We ran r2SCAN+D3(BJ) on the V(Cl)^{×} defect in NaICl2 (R-3m) (28-atom cell) and found that its net spin magnetisation per cell is 0.950 μB and its highest spin magnetic moment among all atomic sites is 0.137 μB.
We ran DFT (r2SCAN) on a (10-11)-oriented film of Fe-Sn compound FeSn (about 8 Å thick, with Pb for the outermost Sn) and found that its computed band-gap energy is 0.00 eV.
When the (110) face of Sr-Mg-La-In compound SrMgLaIn (F-43m) (11.2 Å film) is calculated with DFT-PBEsol, the work function is 3.18 eV.
When the Sc(Ca) defect in Ca-Ag-Zn compound CaAgZn4 (F-43m) (1 in 4) is calculated with DFT-PBEsol (remark: doubtful), the substitution energy is -0.20 eV.
We ran r2SCAN+rVV10 on RbBi2 (Fd-3m) (remark: doubtful: the k-mesh, or the interpolation on it, may be too coarse) and found that its near-Fermi-level density of states (DOS, window half-width ≈ 0.4 eV) is 0.283 states/eV per atom.
When Ni2Si (Pmmn) is calculated with MGGAC, the near-Fermi-level density of states (DOS, window half-width ≈ 0.2 eV) is 0.360 states/eV per atom.
We ran DFT-PBEsol on the (100) face of strontium hafnium sulfide Sr2HfS4 (Pbam) (7.3 Å film) and found that its surface energy σ is 0.87 J/m².
When the V-Cr-Ru compound V4Cr3Ru (Pmmm) is calculated with SevenNet-l3i5 (machine-learned potential), the B0 is 235 GPa.
We ran hybrid DFT (HSE06) on Pb5SSe4 (P-1) and found that its average volume per atom is 28.8 Å³ per atom.
When the (10-10) face of Sc-Au-In compound ScAuIn (P63/mmc) (12.4 Å film) is calculated with hybrid DFT (HSE06), the work function is 2.97 eV.
When Ag4Ge2S4TeSe (Cm) is calculated with DFT (LDA) (remark: doubtful: it includes the strain energy of another functional's geometry), the E_form is -0.17 eV per atom.
When the Te(Se) defect in c-Na3PSe4 (1 in 16) is calculated with DFT (LDA) (remark: doubtful: it includes the strain energy of another functional's geometry), the substitution energy is 0.63 eV.
We ran BEEF-vdW on the Fe-Rh-Al compound FeRhAl2 (P4/mmm) and found that its near-Fermi-level density of states (DOS, window half-width ≈ 0.2 eV) is 0.674 states/eV per atom, its mean carrier speed at the Fermi energy is 3.191 10⁵ m/s, its spin polarization around the Fermi energy is -51.40 % and its highest spin magnetic moment among all atomic sites is 0.357 μB.
We ran r2SCAN+SOC on Hf3Ti2C2N3 (Imm2) and found that its near-Fermi-level density of states (DOS, window half-width ≈ 0.4 eV) is 0.296 states/eV per atom.
We ran DFT-PBEsol on the Sc-Ir-Pt compound Sc2IrPt3 (R-3m) and found that its E_form is -0.86 eV per atom.
When a (10-10) film of RuZn2Si (about 10 Å thick (on the ordered crystal's own axes), with Fe for the outermost Ru) is calculated with BEEF-vdW, the computed band-gap energy is 0.00 eV.
We ran DFT-PBEsol on Sr2ZnAsBi (Cmc21) and found that its B0 is 36 GPa.
We ran rVV10 on LuScS2Br2 (Pmm2) and found that its E_form is -2.10 eV per atom.
We ran DFT-PBEsol on the (110) face of europium ruthenium hydride Eu2RuH6 (Fm-3m) (10.4 Å film) and found that its highest spin magnetic moment among all atomic sites is 6.733 μB.
When a 2D sheet of vanadium cadmium chloride V2CdCl6 (C2/m) (2 layers) is calculated with PBEsol+DMFT (remark: not the ground state), the maximum dynamically screened moment of a d shell in the paramagnetic state is 2.972 μB and the max. instantaneous d moment is 3.047 μB.
We ran DFT (r2SCAN) on the (11-20) face of molybdenum cobalt nickel silicide Mo2CoNi2Si4 (P-3m1) (7.5 Å film) and found that its surface energy σ is 1.94 J/m².
When the (001) surface of Hf2TiNi2 (Immm) (12.6 Å film) is calculated with DFT (LDA), the near-Fermi-level density of states (DOS, window half-width ≈ 0.2 eV) is 1.315 states/eV per atom.
When a (100)-oriented Pb2SeTe surface (I41/amd) (15.7 Å film) is calculated with DFT (r2SCAN), the VBM depth below vacuum is 4.60 eV.
We ran hybrid DFT (HSE06) on the Bi(Ge) defect in Mg2GeO4 (Imma) (12.5% Bi) (remark: doubtful) and found that its computed maximum gap around the Fermi energy is 1.962 eV. As measured, Mg2GeO4 (spinel, Fd-3m) has an optical gap of 5.1 eV (film, spectroscopic ellipsometry).
When Mo substituting for Nb (site 3 of 4) in Ta3Nb5P8 (Amm2) (1 in 10) is calculated with DFT (r2SCAN), the computed energy gap between occupied and unoccupied states is 0.000 eV.
We ran DFT-PBEsol on the (11-20) face of strontium iridium cobalt oxide SrIrCoO6 (P312) (5.1 Å film) and found that its average distance from each atom to its closest neighbor is 1.877 Å, its film thickness t from the outermost nuclear positions is 6.663 Å and its minimum interatomic distance is 1.715 Å.
When the Co-Ag compound CoAg (P-3m1) is calculated with DFT (LDA), the near-Fermi-level density of states (DOS, window half-width ≈ 0.4 eV) is 0.997 states/eV per atom, the spin polarization around the Fermi energy is -66.36 % and the highest spin magnetic moment among all atomic sites is 1.658 μB.
We ran r2SCAN+SOC on a (100)-oriented La5NS4 surface (I4/mmm) (8.1 Å film) and found that its work function is 2.63 eV.
When a 2D sheet of GeI2 (P63mc) (2 layers) is calculated with rev-vdW-DF2, the electron affinity (EA) is 3.67 eV.
When the (10-11) face of V-Pt compound V4Pt (R-3m) (3.5 Å film) is calculated with DFT (r2SCAN), the computed band-gap energy is 0.00 eV.
When the (100) face of strontium tin sulfide SrSnS2 (P21/m) (4.2 Å film) is calculated with HISS, the computed band-gap energy is 2.94 eV.
We ran DFT (r2SCAN) on N substituting for O in antiperovskite Rb3AuO (Pm-3m) (1 in 7) and found that its net spin magnetisation per cell is 1 μB and its highest spin magnetic moment among all atomic sites is 1.060 μB.